Simulation summary

Calculations on an isolated Mo adatom on W(110) with 25% Mn in the top layer with r2SCAN+rVV10 (remark: not checked against measurements; the added element's arrangement is assumed) yield a minimum activation energy for surface diffusion by hopping of 0.813 eV.
With RPBE, we obtain for an isolated Ru adatom on Ta(110) with 25% Al in the top layer (remark: not checked against measurements; the added element's arrangement is assumed) a minimum activation energy for surface diffusion by hopping of 1.042 eV and a barrier for replacement of a surface-layer atom by the adatom (exchange process) of 1.251 eV.